Calculated properties

[r2SCAN] quartz (SiO2) [#154], B_{Si}, net spin 2 μB at charge +1 and 1 μB at charge 0, in a metastable form at charge 0 (remark: the same atoms are lower as another defect; one charge would lose its carrier to a band; from an extrapolated curve; such barriers missed their lab check, and real ones can be far lower): classical capture barrier from the configuration-coordinate curves (hole capture at charge 0) = 0.21 eV, Marcus capture barrier (hole capture at charge 0) = 0.22 eV
[HISS] sinoite (Si2N2O), V_{Si}, net spin 1 μB at charge -1 and 0 μB at charge -2, in a metastable form at charge -2 (remark: one charge is never the lowest (negative U); such barriers missed their lab check, and real ones can be far lower): classical capture barrier from the configuration-coordinate curves (electron capture at charge -1) = 1.96 eV, Marcus capture barrier (electron capture at charge -1) = 2.00 eV, Marcus capture barrier (hole capture at charge -2) = 0.73 eV
[HSE06] monoclinic HfO2 [P21/c], N on O's site next to interstitial H, on the O site with 3 Hf neighbours at a mean 2.08 Å, net spin 1 μB at charge +1 and 0 μB at charge 0 (remark: one charge is never the lowest (negative U); the host also self-traps holes; such barriers missed their lab check, and real ones can be far lower): classical capture barrier from the configuration-coordinate curves (hole capture at charge 0) = 0.00 eV, Marcus capture barrier (hole capture at charge 0) = 0.00 eV
[r2SCAN] β-Si3N4, Os_{Si}, net spin 2 μB at charge -4 and 1 μB at charge -5, in a metastable form at charge -4 (remark: one charge is never the lowest (negative U); an unsure charge correction; such barriers missed their lab check, and real ones can be far lower): classical capture barrier from the configuration-coordinate curves (electron capture at charge -4) = 0.20 eV, Marcus capture barrier (electron capture at charge -4) = 0.23 eV